Simulation summary

Hg3Se2Br2 (C2/m) | r²SCAN+rVV10, corrected for spin-orbit coupling | E_form -0.44 eV/atom